Simulation summary

Crystal & Space group & System & Theory & Remark & Result \\
\hline
Mg substituting for Cu at the Σ5 (310)[001] symmetric tilt grain boundary in fcc Cu & - & one Mg atom per 0.20 nm² of boundary, pulled along its normal at 0 K with the lateral lattice held, 40-site bicrystal 3.6 Å across at its narrowest with boundaries 12 Å apart, strain counted from the clean bicrystal's length & r²SCAN & - & d(Cu–Cu) of the most-stretched pair at the stress maximum 3.49 Å; largest empty-sphere radius at the maximum stress, measured to nuclear centers 2.1 Å; maximum transverse slip between neighbouring atoms at the ideal strength point 0.4 Å \\
amorphous In2O3 & - & In atom (bonded to 6 O; 3.37 Å from the defect) at an O vacancy (charge +2; the missing O was bonded to 3 In; nearest metals In at 2.2 Å, In at 2.4 Å, In at 2.6 Å, In at 3.0 Å and In at 3.4 Å) & r²SCAN & not checked against measurements; a learned potential made the glass; without the cell's charged background, about 0.2 eV higher per unit of positive charge; with the core hole its sign may differ & initial-state chemical shift of the In 1s binding energy from its mean in the defect-free film 0.24 eV; defect-induced initial-state shift in the In 1s binding energy of the same atom -0.02 eV \\
amorphous In-Ga-O with In:Ga = 1:2 & - & Ga atom (bonded to 4 O; 3.86 Å from the defect) at an O vacancy holding one H (charge +1; as H on metal; the missing O was bonded to 1 In and 2 Ga; nearest metals Ga at 1.8 Å, Ga at 1.9 Å, In at 2.1 Å, Ga at 3.0 Å and Ga at 3.3 Å) & HSE06 on r²SCAN geometries & such values missed their lab check; a learned potential made the glass & ⁷¹Ga quadrupolar coupling constant C_Q -21.6 MHz \\
Rh_i in amorphous La$_{2}$O$_{3}$ & - & charge state q = 0, lowest-energy site per supercell, averaged over supercells & DD-PBE0 on r²SCAN geometries & not checked against measurements; a learned potential made the glass; the glass settled further in some cells; an electronic state is unsure & insertion energy relative to an isolated Rh atom -2.92 eV \\
amorphous Zn$_{2}$SiO$_{4}$ network & - & reaction Si-O + H2 → Si-H + H-O of one molecule with one Si-O bond, at one 1.68 Å bond picked as typical, with the attacked Si bonded to 4 O, and the leaving O to 1 Si and 3 Zn at angles of 87°, 108° and 108° to the bond, before the molecule comes & r²SCAN+rVV10 & a learned potential made the glass & net Bader charge of the silicon atom under attack 3.21 e; Bader charge q(O) of the leaving atom -1.45 e \\
AlN (aluminum nitride) & - & silicon-yttrium pair (Si$_{Al}$–Y$_{Al}$), charge 0, spin 1/2, about C1 symmetry, nucleus: Al with 4 N at 1.88 to 1.90 Å, 5.28 Å from the atom with the most spin & DD-PBE0 on HSE06 geometries & - & ²⁷Al quadrupolar coupling constant 2.15 MHz; ∫(ρ↑ − ρ↓) dV over the atom's Voronoi cell 0.007 electrons \\
the reaction MeCpH* → (MeCp)* + H* on Hf/N-terminated HfN(100) & - & MeCpH: 1-methylcyclopentadiene & r²SCAN+rVV10//rev-vdW-DF2 & the same calculation in rev-vdW-DF2 missed its lab check & barrier height from the adsorbed reactant to the transition state 0.73 eV; transition-state level on the energy profile, with the gas-phase reactant as zero -1.46 eV \\
AlN with dual cation substitution by Ga (4.17%) and Gd (4.17%) in the layered-hexagonal (h-BN-type) phase, layers held planar & - & stress-free, Al$_{44}$Ga$_{2}$Gd$_{2}$N$_{48}$ SQS supercell, one configuration & r²SCAN+rVV10 & not checked against measurements & ΔE relative to wurtzite 246.0 meV per formula unit \\
reaction Co(iPr-amd)* + O* → Co* + CH3CH(CH3)NC(CH3)(O)NCH(CH3)CH3* on Co(0001) & - & iPr-amd: N,N'-diisopropylacetamidinate & optB88-vdW//rev-vdW-DF2 & the same calculation in rev-vdW-DF2 missed its lab check; the path's real top is probably higher; only an estimate, as no saddle converged & E$_{act}$ vs. separately adsorbed reactants 2.03 eV \\
the reaction CH2CO* → CH2C* + O* on Rh(100) & - & - & r²SCAN+rVV10//rev-vdW-DF2 & the same calculation in rev-vdW-DF2 missed its lab check & barrier height from the adsorbed reactant to the transition state 1.26 eV; transition-state level on the energy profile, with the gas-phase reactant as zero -1.37 eV \\
Ge(100)-(2×1), with one SH and one H on each dimer, and every SH on the same side of the row & - & etch step (*Ge)2(*GeH)Ge(SH) + HF(g) + HF(g) → (*Ge)(*GeH)GeF(SH) + *GeH + HF(g) (HF breaking the Ge-Ge back bond, with a second HF as the proton's relay), at a site where one Ge atom starts bonded to S at 2.26, Ge at 2.45, Ge at 2.46, Ge at 2.50 Å, 1.28 nm² cell & transition-state theory on r²SCAN+rVV10 & this method missed its lab check on barriers & log10 of the rate coefficient in s⁻¹ for crossing the activation barrier from the adsorbed state, 25 °C -10.0; log10 of the rate coefficient in s⁻¹ for crossing the activation barrier from the adsorbed state, 250 °C -0.2; log10 of the rate coefficient in s⁻¹ for crossing the activation barrier from the adsorbed state, 600 °C 5.0 \\
[SbOF$_{3}$(OH)$_{2}$]²⁻(aq) & - & geometry: octahedral, multiplicity: 1 & B3LYP-D4/C-PCM with no outer waters & - & highest harmonic frequency 3776 1/cm \\
HfSiO$_{4}$ (hafnium silicate) & I4$_{1}$/amd, No. 141 & phosphorus-vacancy pair (P$_{Si}$–V$_{Hf}$), ground-state configuration in each charge state & HSE06 & its two charges lie on unlike sites or axes; not checked against measurements & CTL (-1/-3) referenced to the valence band edge, cell volume changed hydrostatically by -1.5% 1.943 eV; CTL (-1/-3) referenced to the valence band edge, cell volume changed hydrostatically by +1.5% 1.851 eV; thermodynamic transition level ε(-1/-3) relative to the valence band maximum under -2% biaxial strain in the (001) plane 1.987 eV; thermodynamic transition level ε(-1/-3) relative to the valence band maximum under +2% biaxial strain in the (001) plane 1.839 eV; Fermi level above E$_{V}$ at which the stable charge state changes between -1 and -3, for the lowest-energy defect orientation at -1% strain under uniaxial stress along [100] 1.933 eV; Fermi level above E$_{V}$ at which the stable charge state changes between -1 and -3, for the lowest-energy defect orientation at +1% strain under uniaxial stress along [100] 1.897 eV \\
rhombohedral LAO & R-3c, No. 167 & nitrogen-silicon pair (N$_{O}$–Si$_{Al}$), ground-state configuration in each charge state & DD-r²SCAN & not checked against measurements & charge-state transition level (+/4+) referenced to the VBM 1.53 eV \\
Pt(111) clean surface & - & reaction F* + SiMe3* → SiMe3F (ligand's removal by a reducing agent's fragment; following SiMe3F → SiMe3* + F*; the grafted Si is bonded to one Pt of the surface), 1.07 nm² supercell & transition-state theory on r²SCAN+rVV10 & not checked against measurements; its electronic state is in doubt & log₁₀ of the first-order rate constant for barrier crossing at 100 °C, in s⁻¹ 6.8; log₁₀ of the first-order rate constant for barrier crossing at 200 °C, in s⁻¹ 8.1; log₁₀ of the first-order rate constant for barrier crossing at 300 °C, in s⁻¹ 9.0; log₁₀ of the first-order rate constant for barrier crossing at 400 °C, in s⁻¹ 9.6 \\
Ag-for-Mo substitution in a freestanding 2H-phase MoSe$_{2}$ monolayer & - & - & dielectric-dependent range-separated hybrid r²SCAN & - & equilibrium charge state at midgap 0.00 e; highest accessible stable charge state q 1 e; lower end of the range of stable charges -1 e \\
Ru (ruthenium) & Fm-3m, No. 225 & tensile axis ∥ [110], all other σ$_{ij}$ = 0 & r²SCAN & past the first instability in r2SCAN & ΔV/V$_{0}$ at 5% tensile strain 2.6 %; ΔV/V$_{0}$ at 7.5% tensile strain 3.9 %; ΔV/V$_{0}$ at 10% tensile strain 5.1 %; ΔV/V$_{0}$ at 12.5% tensile strain 6.3 %; ΔV/V$_{0}$ at 15% tensile strain 7.1 %; ΔV/V$_{0}$ at 17.5% tensile strain 7.6 % \\
hydroxylated wurtzite ZnO(0001), with 5.6 bridging OH per nm² & - & surface Zn atom (bonded to 3 O, and to Cl of the adsorbate; 1.4 Å below the adsorbate-free surface's top heavy atom; Zn-O 1.92 to 1.96 Å, Zn-adsorbate Cl 2.41 Å) beside intact adsorbed HfCl4, coverage 0.92 per nm² & r²SCAN ΔSCF on r²SCAN+rVV10 geometries & its lab check passed, but had no case like this; the slab has an unscreened polarization field; a bond of the surface opens & final-state relaxation term in BE(Zn 2p3/2) − BE(substrate Zn 2p3/2) 0.02 eV \\
amorphous Ga-Zn-O with Ga:Zn = 5:1 & - & O atom (bonded to 3 Ga; 2.40 Å from the defect) at an O vacancy holding one H (charge -1; as H on metal; the missing O was bonded to 3 Ga; nearest metals Ga at 1.6 Å, Ga at 1.7 Å, Ga at 2.1 Å, Ga at 3.2 Å and Ga at 3.6 Å) & r²SCAN & such values missed their lab check; a learned potential made the glass; metals trap two of the electrons & oxygen-17 quadrupolar coupling C_Q 6.03 MHz; EFG asymmetry parameter η 0.07 \\
SiBr$_{3}$Cl adsorbate on the Si termination of HfSi(210) (axis convention b < c < a) & - & - & optB88-vdW//rev-vdW-DF2 & the same calculation in rev-vdW-DF2 missed its lab check & adsorption energy (negative values indicate binding) -0.97 eV; energy of formation from HCl(g), SiH$_{4}$(g), HBr(g) and H$_{2}$(g) -4.09 eV \\
SiH$_{3}$N(CH$_{3}$)$_{2}$ adsorbed on silicon-terminated CoSi$_{2}$(111) with a precoverage of 4.0 cyclopentadienyl per nm² & - & supercell area of 1.49 nm² & optB88-vdW//rev-vdW-DF2 & the same calculation in rev-vdW-DF2 missed its lab check on clean surfaces; an adsorbed state may be short-lived; the layer has a lower arrangement that the search missed; the clean surface's cell may differ in width; it binds differently on the clean surface & ΔΔE_ads vs. clean surface (positive = weaker binding) 0.34 eV \\
Al & Fm-3m & free-standing 1.13 nm thick (110) film, 8 atomic layers, 300 K, current along [1-10], by projection on atomic spheres & r²SCAN & - & relative contribution of atomic layer 7 from the top to the ballistic conductance 11.8 %; relative contribution of atomic layer 8 from the top to the ballistic conductance 14.8 % \\
amorphous multicomponent oxide with In, Ga and Zn cations in a mole ratio of 1:1:2 & - & O atom (neighbours Zn at 1.96 Å (which has 3 O), Zn at 2.02 Å (4 O), In at 2.19 Å (6 O), Ga at 2.23 Å (6 O), In at 2.37 Å (4 O); 3.15 Å from the defect) at an O vacancy with one H 3.1 Å away (charge 0; as H on metal; the missing O was bonded to 2 Ga and 1 Zn; the metals nearest to the vacant site are In at 1.9 Å, Zn at 2.2 Å, Ga at 2.7 Å, In at 3.0 Å and Ga at 3.1 Å) & LAK on r²SCAN geometries & not checked against measurements; a learned potential made the glass; it may ionize in a larger cell; this form is never the stable one in HSE06 & isotropic ¹⁷O hyperfine constant a$_{iso}$ -102 MHz; smallest-magnitude principal value of the ¹⁷O hyperfine tensor -86.0 MHz; ¹⁷O hyperfine principal value (intermediate in magnitude) -86.0 MHz; ¹⁷O hyperfine coupling A$_{zz}$ (largest-magnitude principal value) -134 MHz \\
Si (silicon) & - & platinum-tellurium pair (Pt$_{Si}$–Te$_{Si}$), defect charge of 0 & r²SCAN & such values missed their lab check; the ground state's spin is unsure; one k-point can split like atoms by about 0.3 eV; the frozen core may make Si's shifts 10 to 20% too large & Si 2p BE(defective) − BE(pristine), initial state only, single atom, higher-valued of 2 kinds of site at 4.0 Å from the defect centre 0.15 eV; ΔE$_{B}$(Si 2p) w.r.t. perfect bulk (initial-state approx., 1 atom, 4.1 Å from defect center) -0.17 eV; Si 2p binding energy shift from the defect-free crystal in the initial-state approximation, for one atom 4.9 Å from the defect centre (lower value of 2 site types at this distance) -0.34 eV; initial-state Si 2p core-level binding energy shift relative to the pristine crystal, averaged over 2 atoms at 4.9 Å from the defect center (higher value of 2 inequivalent site types at that distance) -0.23 eV \\
interstitial B at the Σ5 (210)[001] symmetric tilt grain boundary in CsCl-type NiAl & - & one B atom per 0.37 nm² of GB area, tension normal to the GB at 0 K, lateral lattice parameters fixed, 88-site bicrystal, minimum width 5.7 Å, GB spacing 14 Å & r²SCAN & - & mean lateral stress at the highest normal stress, tension positive 10.7 GPa; τ$_{b}$ at peak σ$_{n}$ 0.0 GPa \\
the gas-phase insertion Pt(MeCp)(CH3)3 + GeH2 → Pt(GeH2CH3)(MeCp)(CH3)2 & - & - & PW6B95-D3(BJ)//ωB97X-D3(BJ) & the same calculation in ωB97M-V missed its lab check on activation energies; part of the path wasn't followed, so the barrier may be higher & ΔH‡ (298 K, singlet path, vs. separated reactants) -15.9 kJ mol⁻¹ \\
(111)B-oriented InAs with a clean 2×2 surface & - & reaction HCl(g) → Cl* + H* (dissociative adsorption) at two atoms of one trimer (bare As and bare As), 1.92 nm² supercell & r²SCAN+rVV10 & - & ZPE contribution to the surface reaction barrier E$_{a}$, referenced to the adsorbed reactant -0.03 eV; zero-point correction to E$_{TS}$, with the separated reactants as the zero of energy 0.00 eV; zero-point energy correction to the adsorption energy before reaction 0.03 eV; change in the product's energy relative to the separated reactants on including ZPE 0.03 eV \\
the reaction SiH(CH3)3* → Si(CH3)3* + H* on Mo(110) precovered with 2.3 acac per nm² & - & 1.75 nm² cell, acac: acetylacetonate & rev-vdW-DF2 & this method missed its lab check on clean surfaces' barriers; the layer has a lower arrangement that the search missed; the clean surface's value is doubtful; the clean surface's cell may differ in width & transition-state energy relative to that on the clean surface, both referenced to the gas phase 0.36 eV \\
(0001)-oriented 4H-SiC in which every outermost silicon atom carries one hydrogen atom & - & etch step (*C)3Si• + CF3I(g) → (*C)3SiI + CF3(g) (the dangling bond taking I from CF3I), cell area 0.98 nm² & RPBE//r²SCAN+rVV10 & not checked against measurements; on the hexagonally stacked one of this polytype's two terraces & energy of reaction for infinitely separated reactants and products -0.52 eV; reaction energy before product desorption (relative to isolated reactants) -0.51 eV; desorption energy of the gas-phase product -0.01 eV \\
amorphous In-Zn-O with In:Zn = 1:2 & - & O atom (bonded to 3 In at 2.10 to 2.19 Å), pristine, quenched model 6 & r²SCAN & such values missed their lab check; a learned potential made the glass & oxygen-17 quadrupolar coupling C_Q 3.50 MHz; EFG asymmetry parameter η 0.75 \\
the aqueous cleavage of the Si-O bond of SiF3-OAl(OH)3⁻ (a cluster model of a silicate of Al) by HF & - & 3 further explicit waters, etchant at 1 mol/L, associative path & r²SCAN-D4/SMD//B3LYP-D4 & this method missed its lab check; includes the metal's uptake of water; the metal may hold too few waters; forms with a further bridge, which can be much lower, were left out & ΔG(separated reactants → adduct IM3) at 25 °C -16.1 kJ mol⁻¹; ΔG of adduct intermediate IM4 with respect to the separate reactants at 25 °C -9.5 kJ mol⁻¹; free energy of TS5 (Si-O bond breaking) at 25 °C with respect to the separated reactants 15.2 kJ mol⁻¹; ΔG of the product complex vs. separated reactants (25 °C) -4.1 kJ mol⁻¹ \\
monoclinic HfO2 & P21/c & Sc on Hf's site next to interstitial Cu, in its lowest form at each charge & HSE06 & not checked against measurements & formation energy relative to the unstrained crystal at -1.5% hydrostatic volume strain, charge +2, Fermi energy at the valence band edge 106 meV; formation energy relative to the unstrained crystal at +1.5% hydrostatic volume strain, charge +2, Fermi energy at the valence band edge -132 meV; formation enthalpy change of the defect in charge state +2 with -2% equibiaxial strain in the (001) plane, Fermi energy at the valence-band edge 171 meV; formation enthalpy change of the defect in charge state +2 with +2% equibiaxial strain in the (001) plane, Fermi energy at the valence-band edge -254 meV; ΔE$_{f}$ (q = +2, E$_{F}$ = E$_{VBM}$) at -1% strain under uniaxial stress along [100] 48 meV; ΔE$_{f}$ (q = +2, E$_{F}$ = E$_{VBM}$) at +1% strain under uniaxial stress along [100] -54 meV \\